Computed values

[PBEsol on r²SCAN geometries] OsAl (space group Pm-3m, No. 221), vacancy-mediated migration of Si, substituting for Al, as a complex with a vacant Al site (remark: not checked against measurements; in the lowest pair an atom of Os has filled the Al vacancy and left its own site empty): solute-vacancy binding energy (positive if they attract) = 0.00 eV